Simulation summary

Within ωB97M-V//ωB97X-D3(BJ), gaseous Mg(tBu)2 (name: bis(tert-butyl)magnesium) is found to have a Mg 3s contribution to the orbital occupied by the extra electron at the optimized anion geometry of 42 %, a C 2p contribution to the orbital occupied by the extra electron at the optimized anion geometry of 13 %, a C 2s contribution to the orbital occupied by the extra electron at the optimized anion geometry of 5 %, a fraction of the relaxed anion's excess-electron orbital outside the occupied free-atom shells of 37 % and an rms radius of the added electron's orbital at the anion equilibrium geometry of 2.8 Å.